Computed values

r²SCAN gives NaNi<sub>4</sub>O<sub>8</sub> (space group Cmcm, #63) a volume of 11.8 Å³ per atom.
r2SCAN+rVV10 predicts that Sc<sub>2</sub>ZrS<sub>4</sub> (space group Cmmm, #65) has a shear modulus of 56 GPa and a Young's modulus of 137 GPa.